amorphous HfO2 and amorphous SiO2 between TiN(001) electrodes with 1.7 more O per nm², Ti atom (bonded to 4 N at 1.98 to 2.11 Å and 1 O at 2.22 Å; 3.4 Å from the defect's centre; in the electrode's outer plane against the amorphous HfO2) at Al on N's site (2.3 Å into the amorphous HfO2 from the electrode's outer plane) in a stack by LAK ΔSCF on r²SCAN geometries (remark: atoms' shifts narrowly missed their lab check; one small model of the interface; includes a wider rearrangement of the stack; atoms move off their sites) -> Ti 2p chemical shift relative to the same atom in the absence of the defect -0.65 eV
amorphous InGaZnO4 of low density (5.53 g/cm³), metal with a share of the trapped electrons at interstitial H (charge -1; with two electrons trapped on metals) by HSE06 ΔSCF on r²SCAN geometries (remark: not checked against measurements; a learned potential made the glass; without the cell's charged background, about 0.2 eV higher per unit of positive charge; some sites may ionize in a larger cell; some sites aren't minima in HSE06; most sites include a lasting rearrangement of the glass; most sites are probably less stable than at charge +1) -> average In 3d chemical shift at 38 indium sites from the mean indium binding energy in the defect-free film -0.38 eV, In 3d CLS (min. of 38 In sites, site BE minus average In BE in the defect-free film) -1.16 eV, In 3d binding energy minus its mean over In atoms in the defect-free film, highest of 38 sites where the atom in question is In 0.36 eV, mean In 3d core-level binding-energy shift over the 10 sites bonded to 3 O (relative to the In mean in the defect-free film) -0.39 eV, mean In 3d core-level binding-energy shift over the 22 sites bonded to 4 O (relative to the In mean in the defect-free film) -0.40 eV, mean In 3d core-level binding-energy shift over the 5 sites bonded to 5 O (relative to the In mean in the defect-free film) -0.36 eV
cuprous oxide (Cu2O) (space group Pn-3m), P incorporated on the O sublattice (P_O) by r²SCAN -> Bader charge on P for defect charge state q = 0 -0.42 e, Bader charge on P for defect charge state q = -1 -0.48 e
substitutional lanthanum at the Hf site in the 180° polarization domain wall lying on (010) in Pca2_1 Hf0.5Zr0.5O2, with the tetragonal pattern kept and the polar layers in register, cations ordered in planes that alternate along c, charge -1, defect at (0, 0, 0) of the non-polar parent's cell, one defect per 53 Å² of wall by r²SCAN+rVV10 (remark: not checked against measurements; uncorrected for its images' field, which can attract the wall) -> magnitude of the defect energy difference between the two domains 0.000 eV
OH-terminated α-cristobalite SiO2(101) with 4.9 single Si-OH groups per nm², band of the O-H stretch of hydrogen-bonded OH bonded to Si (the higher in wavenumber of 2 such; one mode per cell) at the reacting site after the step O-H* + SiPh(OMe)3 → O-SiPh(OMe)2* + MeOH, 1.6 nm² cell by r²SCAN+rVV10 (remark: such values missed their lab check in r2SCAN+rVV10; the product may have lower forms; rough for a hydrogen-bonded group) -> anharmonic frequency (Morse estimate) 3331 cm-1
gallium antimonide (GaSb) (space group F-43m), (111) coherent twin boundary, a rotation twin, under 2% compressive biaxial strain in the plane by r²SCAN (remark: not checked against measurements) -> fault energy per unit area 16.6 mJ/m²
transition state for the gas-phase ligand-exchange reaction PtCl2(CO)2 + Al(CH3)3 → Pt(CH3)Cl(CO)2 + Al(CH3)2Cl, singlet path by ωB97X-D3(BJ) -> r(Al–Cl) for the bond being formed 2.32 Å, Mayer bond order of the forming Al-Cl bond 0.54
Si–H bond scission by OH⁻(aq) in the Si(OSiH3)(SiH3)2–H cluster representing the native oxide of Si, 3 further explicit waters, etchant at 1 mol/L, associative path by r²SCAN-D4/SMD//B3LYP-D4 (remark: this method missed its lab check; rough, as its top isn't a saddle) -> overall free-energy barrier ΔG‡ (25 °C, largest climb from the reactants or any earlier minimum) 35.3 kJ mol⁻¹, log10 of the reaction rate per bond in 1/s from the Eyring equation at 25 °C with 1 M etchant 6.6